Simulation summary

[r2SCAN+rVV10] cubic perovskite CaNbO3 [Pm-3m]: magnetic moment per atom = 0.00 μ_B/atom